First-principles data

Calculations on Ta$_3$MoMn$_2$ (P4/mmm) with r2SCAN yield an absorption cross section per particle volume (C$_{abs}$/V) for a small sphere immersed in water, 400 to 700 nm of 8.5 μm²/μm³ and an absorption cross section per particle volume (C$_{abs}$/V) for a small sphere immersed in water, 700 to 1350 nm of 3.8 μm²/μm³.